Computed values

rVV10 gives Ga2CCl2 (P-3m1) a ρ_calc of 4.434 g/cm³, a ⟨d_NN⟩ of 2.356 angstrom, a lattice parameter a of 3.330 angstrom, a length of lattice vector c of 8.671 angstrom and a ⟨d⟩ from the Ga site to its 3 NNs of 2.217 angstrom.
Measurements on TiC (NaCl type, Fm-3m) find a density of 4.938 g/cm³ (theoretical (from lattice)). GGA-PBEsol gives B3 titanium carbide a ρ_calc of 3.864 g/cm³, a ⟨d_NN⟩ of 2.029 angstrom, a lattice parameter a of 4.687 angstrom and a ⟨d⟩ from the Ti site to its 4 NNs of 2.029 angstrom.
GGA-PBE predicts that TaSiGeC (R3m) has a ρ_calc of 7.185 g/cm³, a ⟨d_NN⟩ of 2.068 angstrom, a lattice parameter a of 3.490 angstrom, a length of lattice vector c of 19.30 angstrom and a ⟨d⟩ from the Ta site to its 3 NNs of 2.125 angstrom.
r²SCAN gives HfNbN2 (C2) a ρ_calc of 11.12 g/cm³, a ⟨d_NN⟩ of 2.183 angstrom, a lattice parameter a of 10.89 angstrom, a length of lattice vector b of 6.408 angstrom, a length of lattice vector c of 5.446 angstrom and a β (conventional cell) of 109.7 degrees.
rev-vdW-DF2 predicts that CrMnCl3Br3 (R3) has a ρ_calc of 3.864 g/cm³, a ⟨d_NN⟩ of 2.408 angstrom, a lattice parameter a of 6.170 angstrom, a length of lattice vector c of 17.71 angstrom and a ⟨d⟩ from the Mn site to its 6 NNs of 2.455 angstrom.
When unstrained AgTaO3 (perovskite type) is measured, the density is 9.244 g/cm³ (X-ray cell volume). r²SCAN predicts that pyrochlore silver tantalate (Fd-3m) (+1.2% biaxial strain in the (110) plane) has a ρ_calc of 7.797 g/cm³, a ⟨d_NN⟩ of 2.110 angstrom, a distance from oxygen to the closest atom in its first coordination shell of 1.956 angstrom, a longest center-to-vertex distance in the O coordination polyhedron of 1.989 angstrom and a relative change in the (110) interplanar spacing of -0.874 %.
GGA-PBE predicts that HfTaWC3 (C2/c) has a ρ_calc of 14.15 g/cm³, a ⟨d_NN⟩ of 2.215 angstrom, a lattice parameter a of 5.508 angstrom, a length of lattice vector b of 9.529 angstrom, a length of lattice vector c of 5.498 angstrom and a β (conventional cell) of 109.6 degrees.
GGA-PBE predicts that PdMn2 (P-3m1) (remark: not the ground state) has a ρ_calc of 8.116 g/cm³, a ⟨d_NN⟩ of 2.690 angstrom, a lattice parameter a of 2.803 angstrom, a length of lattice vector c of 6.503 angstrom and a ⟨d⟩ from the Mn site to its 12 NNs of 2.750 angstrom.